DFT results

| Formula | Symmetry | Functional | Bulk modulus [GPa] |
|---|---|---|---|
| GaAu3Pd4 | P4/mmm, tetragonal | r2SCAN+rVV10 | 177 |
| Al2InP3 | Imm2, orthorhombic | r2SCAN | 83 |